compound; case; functional; remark; a-axis high-frequency permittivity ε_∞; clamped-ion permittivity along the b axis; ε^∞_cc
rutile TiO2 with 2 Y_Ti and 1 V_O per 8-f.u. cell; most stable configuration found, (110)-oriented film coherently strained on RuO2, Cm symmetry, ideal rutile axes with a ≤ b; DFT-LDA; "the same calculation in PBEsol on the r2SCAN+rVV10 structure missed its lab check; the rutile cell is partly reconstructed; for one orientation of the dopants"; 5.37; 5.68; 6.06
TiO2 (anatase, 8 f.u.) with Ti partially replaced by 1 Mg and 1 W; energetically most favorable arrangement found, stress-free (P-42m), referred to the ideal anatase cell with a ≤ b; DFT-LDA; the same calculation in PBEsol on the r2SCAN+rVV10 structure missed its lab check; 6.24; 6.24; 5.77
layered Ruddlesden-Popper perovskite Sr5Ti4O13; (001) film at 0% biaxial strain, space group Ccce, the ideal Ruddlesden-Popper cell's axes a ≤ b; PBEsol on r²SCAN+rVV10 geometries; this method missed its lab check; 5.88; 5.88; 5.67
TiO2 in the anatase structure with Ti-site substitution of 1 Hf per 8 f.u.; film orientation: (001), biaxial strain: 0%, space group: P-42m, axes: ideal anatase cell with a ≤ b; GGA-PBEsol; the same calculation in PBEsol on the r2SCAN+rVV10 structure missed its lab check; 6.49; 6.49; 5.90
anatase TiO2 supercell of 12 formula units with 2 Ti replaced by Sc and 1 O vacancy; most favorable arrangement found, P1 symmetry, no external stress, a ≤ b in the ideal anatase frame; PBEsol on r²SCAN+rVV10 geometries; this method missed its lab check; 5.98; 5.47; 5.50
rutile TiO2 with 2 Y_Ti and 1 V_O per 8-f.u. cell; lowest-energy configuration found, (110) film under +2% biaxial strain, space group Imm2, ideal rutile axes with a ≤ b; GGA-PBEsol; "the same calculation in PBEsol on the r2SCAN+rVV10 structure missed its lab check; for one orientation of the dopants"; 5.46; 5.46; 6.02
SrTiO3 (perovskite, 8 f.u. cell, 4 Y in place of Sr, 4 Al in place of Ti); P1, one SQS, σ_ij = 0, pseudocubic frame with a ≤ b ≤ c; PBEsol on r²SCAN+rVV10 geometries; this method missed its lab check; 5.17; 5.18; 5.08
rutile TiO2 codoped with 1 Al_Ti and 1 F_O per 8 f.u.; energetically preferred among sampled configurations, (110) thin film coherent with MoO2, P1 structure, axes a ≤ b of the rutile parent cell; DFT-LDA; the same calculation in PBEsol on the r2SCAN+rVV10 structure missed its lab check; 5.81; 5.76; 7.17
Hf-substituted rutile TiO2 (1 Hf_Ti per 16-f.u. cell); stress-free, space group Fmm2, the ideal rutile cell's axes a ≤ b; GGA-PBEsol; the same calculation in PBEsol on the r2SCAN+rVV10 structure missed its lab check; 7.12; 7.12; 8.43
perovskite polymorph of LaScO3; biaxially strained (001) film, ε = +1%, space group P21/m, pseudo-cubic frame with a ≤ b; DFT-LDA; the same calculation in PBEsol on the r2SCAN+rVV10 structure missed its lab check; 5.14; 4.98; 5.14
anatase TiO2 with 2 Al for Ti and 2 F for O in 8 formula units; lowest arrangement found, stress-free, space group P2221, the ideal anatase cell's axes a ≤ b; PBEsol on r²SCAN+rVV10 geometries; this method missed its lab check; 5.72; 5.72; 4.74
Ge-substituted rutile TiO2 (1 Ge_Ti per 8-f.u. cell); (001) film, -2% biaxial strain, space group C2/m, ideal rutile axes with a ≤ b; GGA-PBEsol; the same calculation in PBEsol on the r2SCAN+rVV10 structure missed its lab check; 6.99; 6.99; 8.10
8-formula-unit anatase TiO2 cell containing 1 Ga_Ti and 1 Cl_O; most favorable arrangement found, P1 symmetry, no external stress, a ≤ b in the ideal anatase frame; PBEsol on r²SCAN+rVV10 geometries; this method missed its lab check; 5.98; 5.28; 5.57
anatase TiO2; (001) film at 0% biaxial strain, space group I41/amd, the ideal anatase cell's axes a ≤ b; GGA-PBEsol; the same calculation in PBEsol on the r2SCAN+rVV10 structure missed its lab check; 6.86; 6.86; 6.28
coherent rutile TiO2/HfO2 multilayer with periodic (001) stacking; 3 and 1 cation planes in turn, stress-free, space group Imma, the ideal rutile cell's axes a ≤ b; PBEsol on r²SCAN+rVV10 geometries; this method missed its lab check; 6.29; 6.29; 7.38
rutile TiO2 with 2 Al_Ti and 1 V_O per 16-f.u. cell; (110) film held at 50% of the full epitaxial strain for a RuO2 substrate, most favorable configuration found, Cm (No. 8), ideal rutile coordinate system with a ≤ b; GGA-PBEsol; "the same calculation in PBEsol on the r2SCAN+rVV10 structure missed its lab check; the rutile cell can't hold a distortion that may lower it; for one orientation of the dopants"; 6.23; 6.23; 7.28
perovskite polymorph of BaTiO3; (111) film at +2% biaxial strain, space group Cm, pseudocubic axes a ≤ b ≤ c; GGA-PBEsol; the same calculation in PBEsol on the r2SCAN+rVV10 structure missed its lab check; 5.70; 5.67; 5.67
rutile TiO2 with 2 Al_Ti and 1 V_O per 8-f.u. cell; lowest-energy arrangement considered, -2% biaxial epitaxial strain, (001) film, space group Cm, No. 8, ideal rutile axes ordered a ≤ b; PBEsol on r²SCAN+rVV10 geometries; this method missed its lab check; 5.73; 5.73; 6.53
rutile TiO2; pseudomorphic (111) layer on WO2, SG C2/c, ideal rutile axes a ≤ b; GGA-PBEsol; the same calculation in PBEsol on the r2SCAN+rVV10 structure missed its lab check; 6.25; 6.25; 8.09
Ruddlesden-Popper Sr3Ti2O7 with 2 Hf for Ti in 2 formula units; lowest arrangement found, stress-free, space group Cc, the ideal Ruddlesden-Popper cell's axes a ≤ b; GGA-PBEsol; the same calculation in PBEsol on the r2SCAN+rVV10 structure missed its lab check; 4.69; 4.69; 4.67
rutile TiO2 with 2 Sc for Ti and 1 O vacancy in 8 formula units; lowest arrangement found, (001) film at -2% biaxial strain, space group Imm2, the ideal rutile cell's axes a ≤ b; DFT-LDA; the same calculation in PBEsol on the r2SCAN+rVV10 structure missed its lab check; 5.95; 5.95; 6.54
rock-salt MgO with 4 Be for Mg in 16 formula units; one quasi-random cell, (111) film at -1% biaxial strain, space group P1, pseudocubic axes a ≤ b ≤ c; DFT-LDA; "the same calculation in PBEsol on the r2SCAN+rVV10 structure missed its lab check; for one orientation of the dopants"; 3.15; 3.14; 3.14
anatase TiO2 with 1 Bi for Ti and 1 Ta for Ti in 8 formula units; lowest arrangement found, stress-free, space group P1, the ideal anatase cell's axes a ≤ b; GGA-PBEsol; the same calculation in PBEsol on the r2SCAN+rVV10 structure missed its lab check; 6.47; 6.33; 5.98
TiO2 (anatase, 8 f.u.) with Ti partially replaced by 4 Al and 4 Sb; energetically most favorable arrangement found, stress-free (P2/c), referred to the ideal anatase cell with a ≤ b; GGA-PBEsol; the same calculation in PBEsol on the r2SCAN+rVV10 structure missed its lab check; 3.68; 3.68; 3.83
coherent rutile TiO2/SiO2 multilayer with periodic (100) stacking; alternating 3 and 1 cation planes, zero stress, space group P2/m, ideal rutile axes; GGA-PBEsol; the same calculation in PBEsol on the r2SCAN+rVV10 structure missed its lab check; 6.10; 6.12; 7.77
anatase TiO2 with 2 Hf for Ti in 8 formula units; one quasi-random cell, stress-free, space group P-1, the ideal anatase cell's axes a ≤ b; GGA-PBEsol; "the same calculation in PBEsol on the r2SCAN+rVV10 structure missed its lab check; functionals give different space groups"; 6.16; 6.03; 5.56
perovskite polymorph of BaZrO3; (110) film at +2% biaxial strain, space group Ibam, pseudocubic axes a ≤ b; DFT-LDA; the same calculation in PBEsol on the r2SCAN+rVV10 structure missed its lab check; 4.92; 4.92; 4.96
rutile-phase TiO2 containing 1 In and 1 V in place of Ti atoms per 8 formula units; lowest in energy of the arrangements tried, relaxed to σ_ij = 0, P1 space group, indexed on the ideal rutile cell with a ≤ b; DFT-LDA; the same calculation in PBEsol on the r2SCAN+rVV10 structure missed its lab check; 6.80; 6.71; 7.93
superlattice of alternating (110) layers of rock-salt MgO and CaO; 3 and 1 cation planes in turn, stress-free, space group Pmmm, pseudocubic axes a ≤ b; DFT-LDA; the same calculation in PBEsol on the r2SCAN+rVV10 structure missed its lab check; 3.40; 3.40; 3.45
rutile TiO2 codoped with 1 Al_Ti and 1 F_O per 8 f.u.; most stable configuration found, (110)-oriented film coherently strained on IrO2, Cm symmetry, ideal rutile axes with a ≤ b; PBEsol on r²SCAN+rVV10 geometries; this method missed its lab check; 6.51; 6.51; 6.76
SrTiO3 (perovskite, 4 f.u. cell, 1 Zn in place of Ti, 2 La in place of Sr); most stable configuration found, fully relaxed, P1 symmetry, pseudocubic a ≤ b ≤ c; DFT-LDA; the same calculation in PBEsol on the r2SCAN+rVV10 structure missed its lab check; 5.90; 5.81; 5.75
perovskite polymorph of NaTaO3; (001) epilayer, -1% equibiaxial strain, Pnma, pseudocubic axes chosen so that a ≤ b; GGA-PBEsol; the same calculation in PBEsol on the r2SCAN+rVV10 structure missed its lab check; 5.27; 5.27; 5.29